Computed values

Q: What does PBEsol+D3(BJ) give for ordered Ge0.5Si0.5O2 (space group #20)?
A: The calculated min. direct gap is 4.204 eV.

Q: What does HSE06@PBE give for InCsCl4 (space group #137) ((001)-plane biaxial strain: -0.75%)?
A: The calculated min. direct gap is 5.229 eV.

Task: estimate the HSE06@PBE result for MoW2O9 (space group #65) ((001)-plane biaxial strain: +3.6%).
Answer: calculated min. direct gap 2.255 eV

Task: estimate the HSE03 result for ordered GaP0.5As0.5 (space group #156).
Answer: calculated min. direct gap 1.355 eV
Experiment gives GaP0.5As0.5 (alloy, F-43m) a smallest direct gap of 2.04 eV (polycrystal, 1e+17 carriers per cm³, 300 K, electroreflectance).